{"formula": "beta-Si₃N₄", "case": "Y_Si, total magnetic moment 1 μB for q = -2 and 0 μB for q = -3, metastable configuration at q = -2", "xc": "HSE06", "remark": "one charge is never the lowest (negative U); such values missed their lab check", "emission width at 0 K (hole capture at charge -3) [eV]": 0.60}
{"formula": "Si", "case": "Oᵢ-Cᵢ, total spin moment of 1 μB in the +1 charge state and 0 μB in the 0 charge state", "xc": "DD-r²SCAN", "remark": "such values missed their lab check", "emission width at 0 K (electron capture at charge +1) [eV]": 0.14, "emission width at 0 K (hole capture at charge 0) [eV]": 0.14}
{"formula": "baddeleyite-type HfO₂", "case": "Cᵢ, total magnetic moment 1 μB for q = -1 and 0 μB for q = -2, metastable configuration at q = -1", "xc": "DD-r²SCAN", "remark": "one charge is never the lowest (negative U); such values missed their lab check", "emission width at 0 K (electron capture at charge -1) [eV]": 0.52}
{"formula": "4H-SiC", "case": "V_C-Cl_C, hh configuration (hexagonal C site + hexagonal C site), total magnetic moment 1 μB for q = +2 and 0 μB for q = +1, metastable configuration for q = +2", "xc": "r2SCAN", "remark": "such values missed their lab check", "emission width at 0 K (electron capture at charge +2) [eV]": 0.38, "emission width at 0 K (hole capture at charge +1) [eV]": 0.35}
{"formula": "GaN", "case": "Moᵢ, total spin moment of 2 μB in the +2 charge state and 1 μB in the +1 charge state", "xc": "DD-r²SCAN", "remark": "such values missed their lab check", "emission width at 0 K (hole capture at charge +1) [eV]": 0.30}